formula & symmetry & case & method & Ru Mössbauer isomer shift with respect to ruthenium metal [mm/s] & e²qQ for Ru [mm/s] & main component V$_{zz}$ of the EFG tensor at Ru [×10²¹ V/m²] & asymmetry parameter of the electric field gradient at Ru \\
\hline
SrRuO3 & R-3c & 99Ru Mössbauer spectrum & r2SCAN meta-GGA & -0.33 & -0.07 & -0.88 & 0.00 \\
Ru$_{4}$LaB$_{4}$ & P4$_{2}$/n & 99Ru Mössbauer spectroscopy & r2SCAN meta-GGA & -0.13 & 0.52 & 6.77 & 0.54 \\
RuMoNb$_{14}$ & Cmmm & 99Ru Mössbauer spectroscopy & r2SCAN meta-GGA & 0.07 & -0.12 & -1.53 & 0.25 \\
AuRuZr$_{2}$ & P4/mmm & 99Ru Mössbauer spectroscopy & r2SCAN meta-GGA & 0.03 & 0.07 & 0.92 & 0.00 \\